With r2SCAN meta-GGA, we obtain for Mn4FeIr (P4/mmm) a volume of 13.5 Å³ per atom. Calculations on NaBaBi (Pnma) with r2SCAN+rVV10 yield a density of 5.66 g/cm³, an energy above competing phases of -75 meV/atom and a cohesive energy of 2.93 eV/atom. With DD-r2SCANH, we obtain for NaScSi2O6 (Pbcn) a theoretical band gap of 9.09 eV. Calculations on K2CuAuCl6 (C2/m) with HSEsol yield a theoretical band gap of 1.45 eV. Calculations on CdBrF (Pmmn) with r2SCAN+rVV10 yield a net moment of 0.00 μB per atom. Calculations on LiIn2SbO6 (Pc) with r2SCAN meta-GGA yield an energy of formation of -1.83 eV per atom. With r2SCAN meta-GGA, we obtain for Sr3Al2Si3 (P-62m) a density of 3.05 g/cm³, an energy above competing phases of 95 meV/atom, a cohesive energy of 3.71 eV/atom and a states at Fermi level of 0.30 per eV per atom. Calculations on ordered Na0.5Li0.5YO2 (Pmma) with r2SCAN meta-GGA yield a volume of 13.1 Å³ per atom.